PBEsol0 run on Cd2PCl (P3m1) finished: calculated band gap E_g = 0.00 eV
rev-vdW-DF2 run on TaNbS2Te2 (P3m1) (remark: doubtful: the average over energy may be far from the value at the Fermi level itself, and can even change the other way) finished: density of electronic states g(E) within roughly 0.4 eV on either side of the Fermi level = 0.766 states/eV per atom
r²SCAN run on Th2P2SeS (P4mm), 1 + 1 superlattice finished: ρ = 7.812 g cm⁻³, mean nearest-neighbour distance = 2.930 Å, unit-cell parameter a = 4.030 Å, c = 8.340 Å, average bond length from S to its 5 closest atoms = 3.018 Å, average bond length from Se to its 5 closest atoms = 3.021 Å
HSEsol run on In2S3, sheet, two layers, turned 180°, S over In finished: calculated band gap E_g = 1.57 eV
PBEsol run on polar orthorhombic hafnia (Pca21) finished: unit-cell parameter a = 5.205 Å, b = 4.998 Å, c = 5.021 Å, ρ = 10.70 g cm⁻³, mean nearest-neighbour distance = 2.054 Å, average bond length from Hf to its 7 closest atoms = 2.133 Å [measured: HfO2 (tetragonal, P42/nmc): density 10.01 g/cm³ (high-temperature phase)]
PBEsol run on Ni4Co (I4/m) finished: ρ = 9.411 g cm⁻³, mean nearest-neighbour distance = 2.438 Å, unit-cell parameter a = 5.477 Å, c = 3.456 Å, average bond length from Ni to its 8 closest atoms = 2.444 Å
PBE+D3(BJ) run on PtSSe, atomically thin sheet, two layers, parallel, S over Pt (remark: doubtful) finished: CBM depth below vacuum = 4.14 eV
vdW-DF run on molybdenum diselenide, atomically thin sheet finished: CBM depth below vacuum = 4.02 eV
PBEsol run on ordered Hf0.25Ti0.25Zr0.5N (Pmm2), 2 + 2 superlattice finished: average bond length from Ti to its 6 closest atoms = 2.187 Å
r²SCAN run on ordered Hf0.5Ti0.5Ta0.5Nb0.5N2 (P2/m), 1 + 1 superlattice finished: heat of formation = -1.55 eV/atom
PBEsol run on Al3PSbAs (Pmm2), 1 + 1 superlattice finished: directional harmonic mean hole mass ⟨1/m_h*⟩⁻¹ = 0.313 m₀, arithmetic mean of the Voigt and Reuss shear moduli = 37.08 GPa, E_VRH = 94.33 GPa, isotropic Poisson ratio (VRH) = 0.272, empirical Vickers hardness estimate = 5.599 GPa, polycrystalline P-wave velocity = 5.757 km/s
PBEsol run on ordered Al0.5Ga0.5P (P-4m2), 1 + 1 superlattice finished: V/N = 20.3 A^3/atom
PET-OMAD-S (machine-learned potential) run on ordered Ta0.25Nb0.75As0.5P0.5 (Pmm2) finished: heat of formation = -0.88 eV/atom
PET-OMAD-S (machine-learned potential) run on RuPd (R-3m), 2 + 2 superlattice finished: V/N = 14.0 A^3/atom
PBE+D3(BJ) run on ordered Mo0.5W0.5S1.5Se0.5 (P3m1), 1 + 1 superlattice (remark: doubtful) finished: electron effective mass = 0.66 m₀
PBE run on Hf2CN (P4/mmm), 1 + 1 superlattice finished: calculated band gap E_g = 0.00 eV
PBE run on ordered Sn0.5Ge0.5Te (Cm) finished: unit-cell parameter a = 7.838 Å, b = 4.368 Å, c = 14.66 Å, ρ = 6.028 g cm⁻³, mean nearest-neighbour distance = 2.934 Å, ∠(a, c) of the conventional cell = 101.5 degrees
HSE06@PBE run on Zn6SSe5 (Cm) finished: calculated band gap E_g = 2.41 eV
r2SCAN+D3(BJ) run on Sb2Se2Te, sheet, two layers, turned 180°, Se over Se finished: adhesion energy between the two layers = 0.184 J m⁻²
PBE run on ZrMoGe2Si2 (Amm2) finished: calculated band gap E_g = 0.00 eV
PBE run on defect chalcopyrite CdAl2S4 (I-4) (remark: doubtful) finished: directional harmonic mean hole mass ⟨1/m_h*⟩⁻¹ = 1.984 m₀
r²SCAN run on Sc2TaNbO8 (P2), 1 + 1 superlattice (remark: doubtful) finished: directional harmonic mean hole mass ⟨1/m_h*⟩⁻¹ = 2.593 m₀
r2SCAN+rVV10 run on VGeSe4 (P-3m1), 1 + 1 superlattice (remark: doubtful: it includes the strain energy of another functional's geometry) finished: heat of formation = -0.48 eV/atom
r2SCAN+rVV10 run on Ge2Sb2S5, sheet, two layers, turned 180°, S over S finished: IP = 5.48 eV